Computed values

With HISS, we obtain for interstitial H in amorphous Al-Sn-Zn oxide (Al:Sn:Zn = 1:2:4) (mean over sites) (remark: a learned potential made the glass; not checked against measurements) a smallest single-jump barrier for the proton to move to another O, charge +1 of 0.67 eV. With HSE06, we obtain for V_O in amorphous Ga-Zn-O (Ga:Zn = 1:5 at. ratio) (mean of 3 O sites, each with 2 Ga + 1 Zn nearest neighbours) (remark: a learned potential made the glass; not checked against measurements) an Em,min for one vacancy hop, q = +2 of 0.84 eV.